Calculated properties

formula & space group & system & theory & remark & result \\
\hline
a-In–Ga–Zn–O with cation ratio In:Ga:Zn = 2:3:1 & - & O atom (bonded to 3 In and 1 Zn at 2.04 to 2.31 Å), quenched, defect-free, sample ID 4 & HSE06 on r2SCAN geometries & such values missed their lab check; a learned potential made the glass & quadrupole coupling C_Q of ¹⁷O -4.10 MHz \\
conversion of CH$_{3}$C(O)OOH and SiF$_{3}$(SiF$_{3}$) to CH$_{3}$COOH and SiF$_{3}$(OSiF$_{3}$) in an aqueous medium & - & non-ionized species at 1 mol·L⁻¹ in pure water, solvent not modeled explicitly & ωB97M-V/C-PCM//B3LYP-D4 & checked against only a few measurements & Gibbs energy of reaction at 25 °C -586.6 kJ/mol \\
interstitial O near the a-SiO$_{2}$/a-InGaZnO$_{4}$ interface & - & 3.7 Å from interface 1 in a-InGaZnO$_{4}$, bonded to 1 O for q = +2 and to 2 Ga + 1 In for q = -2 & HSE & one site in one model; its depth differs with its charge; this method missed its lab check & isotropic O-17 hyperfine coupling of the atom with the most spin (charge state -1) -55.6 MHz \\
TiAl & P4/mmm & L10 structure, in tension along [110], other stresses relaxed & RPBE & not checked against measurements; in r2SCAN an instability sets in before the peak & engineering tensile strain at the peak stress 13.8 % \\
Si(100)-(2×1), with one H on each dimer atom, then modified (added HCl: 5.1 per nm²) & - & recoil ejection of H from the surface, kick along the outward normal to the H atom, which has 1 H-Si bond to the surface and lies 1.55 Å below the highest atom, 1.18 nm² cell at 0 K & RPBE on r2SCAN geometries & the same calculation in r2SCAN missed its lab check on differences between elements' cohesive energies & frozen-atom removal energy (to take neutral H far away with every atom frozen) 3.65 eV \\
wurtzite AlN & P63mc & Si on Al's site next to a vacancy of N, net spin 1 μB at charge -1 and 0 μB at charge -2, in a metastable form at charge -2 & HISS & one charge is never the lowest (negative U); such values missed their lab check & relaxation energy (charge -1, from the geometry of charge -2) 0.79 eV; Huang Rhys factor (charge -1, from the geometry of charge -2) 13; effective phonon energy (charge -1, along the -1/-2 configuration coordinate) 54 meV; relaxation energy (charge -2, from the geometry of charge -1) 0.76 eV; Huang Rhys factor (charge -2, from the geometry of charge -1) 12; effective phonon energy (charge -2, along the -1/-2 configuration coordinate) 54 meV \\
F penetration into Mo(100) & - & 8 F adatoms per cell (10.1 per nm²), the least tightly bound one going from its lowest-energy adsorbed state to its lowest-energy absorbed state up to 2.15 Å deep, the rest staying on the surface & BEEF-vdW + harmonic transition-state theory on rescaled rev-vdW-DF2 geometries and vibrations & not checked against measurements; a lower route may have been missed; the saddle leads to a state with another adatom moved & log10 of the rate constant in s⁻¹ (200 °C) -32.7; log10 of the rate constant in s⁻¹ (300 °C) -24.8; log10 of the rate constant in s⁻¹ (400 °C) -19.3 \\
short-circuited Ru(0001)/ZrO$_{2}$(111)/Ru(0001) capacitor with a polar Pca2_1 film & - & 6 cation planes thick, hcp Ru strained to fit the film, abrupt single-domain model, polarization counted from cubic fluorite, with 1/2 O added for each outermost cation at its top interface, polarized away from the top interface, at the interface that the polarization points toward & r2SCAN+rVV10 & not checked against measurements & areal density of contacts from the film's O to the electrode's Ru 6.6 per nm²; shortest length of contacts from the film's O to the electrode's Ru 2.04 Å; mean length of contacts from the film's O to the electrode's Ru 2.08 Å; areal density of contacts from the film's Zr to the electrode's Ru 30.6 per nm²; shortest length of contacts from the film's Zr to the electrode's Ru 2.99 Å; mean length of contacts from the film's Zr to the electrode's Ru 3.38 Å \\
initially clean ZrN(100) after adsorption of 2.4 Cl atoms per nm² & - & reaction Cl(g) → Cl(surface), 0.84 nm² supercell & RPBE//r2SCAN+rVV10 & not checked against measurements & mean reaction energy (from zero up to this coverage) -4.12 eV \\
gaseous PH2(tBu) & - & name: (tert-butyl)phosphine & binary-encounter-Bethe (BEB) theory on G0W0 levels//ωB97X-D3(BJ) & not checked against measurements & total electron-impact ionization cross section at 70 eV 16.4 Å²; total electron-impact ionization cross section at 100 eV 15.6 Å²; total electron-impact ionization cross section at 200 eV 12.0 Å²; total electron-impact ionization cross section at 500 eV 6.90 Å²; total electron-impact ionization cross section at 1000 eV 4.14 Å² \\
OH-terminated amorphous InGaZnO$_{4}$ (6.9 OH nm⁻²) & - & reaction O-H* + Si2H6 → O-SiH3* + SiH4 (first ligand exchange), cell area 1.16 nm² & r2SCAN+rVV10 & one patch of a glass that a learned potential made & zero-point correction to the activation barrier (from the adsorbed state) -0.06 eV; zero-point correction to the transition-state energy (relative to the separated reactants) -0.02 eV; zero-point correction to the adsorption energy before reaction 0.05 eV; zero-point correction to the reaction energy (from the separated reactants to the separated products) -0.05 eV \\
rock-salt TaC & Fm-3m & Re on Ta's site & RPBE & not checked against measurements & relaxation volume -2.0 Å³; slope of the formation energy with tensile biaxial strain in the (001) plane 65 meV/%; slope of the formation energy with tensile strain under uniaxial stress along [100] 28 meV/% \\